an S vacancy with added F near the interface of amorphous HfO2 on monolayer MoS2, 1.5 Å into the monolayer MoS2 from interface 1 | HSE06+D3(BJ) (remark: one site in one model; not checked against measurements) | binding energy (positive if bound) relative to interstitial F 0.3 Å into the monolayer MoS2 (Fermi level at the VBM of monolayer MoS2) 2.72 eV | binding energy (positive if bound) relative to interstitial F 0.3 Å into the monolayer MoS2 (Fermi level at mid-gap of monolayer MoS2) 0.79 eV | binding energy (positive if bound) relative to interstitial F 0.3 Å into the monolayer MoS2 (Fermi level at the CBM of monolayer MoS2) -1.21 eV